Calculated properties

As measured, unstrained EuS (Fm-3m) has a saturation moment per atom of 3.4 μB. With GGA-PBE, we obtain for rocksalt EuS (-0.8% [111] uniaxial strain) a magnetization M of 3.48 μB/atom.